Calculated properties

With HSE06, we obtain for cubic Zn8Se7S (space group F-43m) a density ρ of 5.06 g/cm³ and a ΔE vs. competing phases of 5 meV per atom. With r2SCAN, we obtain for monoclinic K3SrNb2Mo2O12 (space group C2/c) a density ρ of 5.13 g/cm³, a ΔE vs. competing phases of 7 meV per atom, a cohesive energy E_c of 5.75 eV/atom and a Fermi-level density of states of 0.05 per eV per atom.